Computed values

## Mo (bcc) grain boundary (Σ3, twist, (110) plane) with Sn solute, lowest-energy site, one solute atom per 0.84 nm²
r²SCAN results
nearest Mo neighbour distance from the Sn solute: 2.75 angstrom
Bader charge on the Sn solute atom: -0.24 e
tin solute atomic volume from Voronoi analysis: 16.8 Å³